cobalt in Fm$\bar{3}$m, atomic carbon adsorbed on the (111) surface, unreconstructed, with the B step (close-packed, with a triangular microfacet), on the vicinal (332) surface with terraces 11.3 Å wide, one C per 7.3 Å of step, with C in the terrace's middle, in an hcp hollow, bonded to 3 Co of the terrace by r²SCAN+rVV10 on rescaled PBEsol geometries → μ(C) 0.2 Bohr magnetons